First-principles data

LDA predicts that the (110) surface plane of In4HgSe3 (indium mercury selenide) (Pmn21, no. 31) (12.0-Å-thick slab) has an electron affinity of 4.13 eV.

PBEsol gives a neutral Ir vacancy (site 1 of 3) in La2Ir4CuGa3 (P-4m2) (30-atom cell, from the pure elements) an E_f of 1.43 eV.

r2SCAN gives Mg2Ra2SbPH2 (Pm, no. 6) a V/N of 25.2 Å3/atom.

r2SCAN gives Ta2O3 (tantalum oxide) (R-3, no. 148) a conduction-band effective mass of 1.77 mₑ.